{"formula": "O_i near the a-HfO2/a-In2O3 interface", "case": "interface 2, depth 2.3 Å into a-In2O3, CN(In) = 1 and CN(O) = 1 for charge +2, CN(In) = 3 for charge -2", "xc": "HSE", "remark": "one site in one model; a metastable level; the glass itself may hold the carrier; the defect moves or rebonds away from this site; not converged with the cell's size; its depth differs with its charge; this method missed its lab check; includes rebonding", "ε_vert(-1→-2) − E_VBM(a-In2O3) [eV]": 3.42, "relaxation energy after the vertical transition from charge -1 to -2 [eV]": 1.70, "ε_vert(-2→-1) − E_VBM(a-In2O3) [eV]": 0.42, "relaxation energy after the vertical transition from charge -2 to -1 [eV]": 1.30, "configuration coordinate displacement ΔQ for the -1/-2 transition [amu^½ Å]": 7.2}